Q: What does DFT-r2SCAN give for neutral F in an interstitial position (F<sub>i</sub>) in Zn<sub>2</sub>Cd<sub>5</sub>Se<sub>3</sub>Te<sub>4</sub> [P1, no. 1] (28-atom supercell, referenced to the pure elements)?
A: The formation energy is -1.96 eV.

Q: What does DFT-HSE06 give for the (110) face of RhMo [P4/mmm, no. 123] (5.8 Å slab)?
A: The electron work function is 4.42 eV.

Task: estimate the DFT-HSE06 result for the (100) face of Ag<sub>2</sub>TeS [Cmc2<sub>1</sub>, no. 36] (6.7 Å slab).
Answer: calculated band gap 1.32 eV

Task: estimate the WC result for ZnHgS<sub>2</sub> [Pm, no. 6].
Answer: calculated largest gap near E<sub>F</sub> 0.260 eV and calculated highest occupied to lowest unoccupied eigenvalue gap 0.260 eV

Task: estimate the DFT (LDA) result for Al<sub>2</sub>Zn<sub>2</sub>Y [I4/mmm, no. 139].
Answer: near-Fermi-level density of states (DOS, window half-width ≈ 0.4 eV) 0.284 states/eV per atom

Task: estimate the DFT-HSE06 result for substitutional As on the S site (AsS) in Ag<sub>3</sub>SbS<sub>2</sub>Se<sub>2</sub> [C2, no. 5] (substituted fraction x = 1/8).
Answer: calculated highest occupied to lowest unoccupied eigenvalue gap 0.000 eV

Q: What does DFT-PBEsol give for the (110) face of Al<sub>2</sub>Co<sub>3</sub>Ti [P4/mmm, no. 123] (4.1 Å slab)?
A: The magnetization M is 0.06 Bohr magnetons per atom.

Task: estimate the PET-MAD-S 1.6+D3(BJ) (machine-learned potential) result for Pt<sub>2</sub>ZrHf<sub>2</sub>Se<sub>10</sub> [Cm, no. 8].
Answer: V/N 23.9 Å^3/atom

Task: estimate the DFT-r2SCAN result for Cd substituting for Cu in Pd5AuCu2 [I4/mmm] (12.5% Cd).
Answer: a 5.484 Å, unit cell dimension c 7.813 Å, mean dopant-site bond length (CN = 12) 2.797 Å and atomic volume change ΔΩ/Ω<sub>0</sub> 1.484 %

Task: estimate the r²SCAN+SOC result for substitutional Zn on the Al site (ZnAl) (14-fold site) in Al<sub>2</sub>CuIr [Cmme, no. 67] (substituted fraction x = 1/24) (remark: doubtful: it includes the strain energy of another functional's geometry).
Answer: substitution energy 0.55 eV

Task: estimate the DFT-r2SCAN result for a neutral vanadium-site vacancy (v<sub>V</sub>) (next to 6 Cr, 2 Ru and 6 V) in RuCr<sub>3</sub>V<sub>4</sub> [Pmmm, no. 47] (32 atoms/cell).
Answer: near-Fermi-level density of states (DOS, window half-width ≈ 0.4 eV) 0.791 states/eV per atom

Task: estimate the DFT-HSE06 result for PdK<sub>2</sub>F<sub>3</sub>Br [Amm2, no. 38].
Answer: V/N 21.2 Å^3/atom

Task: estimate the r²SCAN+rVV10 result for Y<sub>6</sub>S<sub>3</sub>Te<sub>5</sub>Se [Cm, no. 8].
Answer: directionally averaged hole effective mass (harmonic mean) 0.601 m₀

Q: What does LDA+SOC give for VNb<sub>2</sub>S<sub>6</sub> [P-31m, no. 162]?
A: The magnetization M is 0.12 Bohr magnetons per atom.

Q: What does HISS give for a neutral As-site vacancy (VAs) (site 5 of 7) in Al<sub>4</sub>In<sub>4</sub>PAs<sub>7</sub> [R3m, no. 160] (48 atoms/cell) (remark: doubtful)?
A: The total magnetic moment per cell is 0.500 Bohr magnetons and the largest on-site spin moment is 0.079 Bohr magnetons.

Task: estimate the WC result for the (11-20) face of Cu<sub>3</sub>NiSr<sub>2</sub>Si<sub>2</sub> [P3m1, no. 156] (6.1 Å slab).
Answer: near-Fermi-level density of states (DOS, window half-width ≈ 0.2 eV) 0.679 states/eV per atom

Task: estimate the DFT-r2SCAN result for the (10-10) surface of Sc3RuRh2Ga3 [P-62m] (12.6 Å film).
Answer: electron work function 3.90 eV

Q: What does DFT-r2SCAN give for In<sub>5</sub>ZnAs<sub>5</sub>Sb [C2, no. 5] (near configuration) (remark: doubtful: the reference from which the result counts may be unsound)?
A: The pair binding energy (negative = bound) is 0.005 eV.

Q: What does SCAN give for a neutral In vacancy (next to 1 As and 3 P) in In2Ga5P2As5 [Cm] (42-atom cell)?
A: The calculated largest gap near E<sub>F</sub> is 0.673 eV and the calculated highest occupied to lowest unoccupied eigenvalue gap is 0.000 eV.

Q: What does DFT-r2SCAN give for a neutral As-site vacancy (VAs) (next to 4 In) in GaIn<sub>3</sub>PAs<sub>3</sub> [P1, no. 1] (32 atoms/cell)?
A: The average outward breathing displacement of the defect's nearest neighbours is -0.265 Å and the largest atomic shift in the host crystal is 0.587 Å.

Task: estimate the DFT-HSE06 result for a neutral Al-site vacancy (VAl) (site 2 of 5) in Al<sub>5</sub>GaN<sub>5</sub>P [Cm, no. 8] (36 atoms/cell).
Answer: calculated largest gap near E<sub>F</sub> 1.548 eV, calculated highest occupied to lowest unoccupied eigenvalue gap 0.221 eV, total magnetic moment per cell 1 Bohr magnetons and largest on-site spin moment 0.496 Bohr magnetons

Task: estimate the DFT-HSE06 result for a (001) thin film of SnRuLa (≈10-Å-thick layer with the outermost La substituted by Y, indices in the ordered crystal's lattice basis).
Answer: near-Fermi-level density of states (DOS, window half-width ≈ 0.2 eV) 0.339 states/eV per atom

Task: estimate the DFT (LDA) result for a neutral N vacancy in Ca2NCl [P63/mmc] (32-atom cell) (remark: doubtful).
Answer: total magnetic moment per cell 0.000 Bohr magnetons and largest on-site spin moment 0.000 Bohr magnetons

Q: What does r²SCAN+SOC give for a neutral In-on-Sc antisite in Sc2In3 [P4/m] (30-atom cell, Sc-rich) (remark: doubtful: it includes the strain energy of another functional's geometry)?
A: The formation energy is 2.26 eV.